Simulation summary

We ran ωB97X-D3(BJ) on gaseous Si(NHMe) (name: (methylamido)silicon) and found that its Si-N distance is 1.703 Å.